DFT results

Within HSE06, CuNiAl12 (R-3) (remark: doubtful: it includes the strain energy of another functional's geometry) is found to have a mixing energy relative to NiAl₆ and CuAl₆ in the R3̄ structure of -0.829 meV per atom.